First-principles data

copper(100)/lanthanum oxyfluoride (001) junction by r2SCAN+rVV10 => d_min (film–substrate) 2.05 Å, interfacial dipole shift -0.200 eV
lanthanum scandate (100) (orthorhombic perovskite type)/osmium(0001) interface by r2SCAN+rVV10 => interfacial separation 2.03 Å
Nb3Ni deposited on amorphous zirconia by r²SCAN (remark: a learned potential made the glass) => work function Φ of the detached electrode 3.90 eV, work of separation with slabs frozen at the interface geometry 3.40 J m-2
titanium(10-10) contact on Mg2NF(001) by r2SCAN+rVV10 with HSE06 band edges (remark: this method failed a lab check: a barrier's change between two metals on one substrate) => Schottky barrier height for electrons 0.777 eV, Schottky barrier height for holes 2.90 eV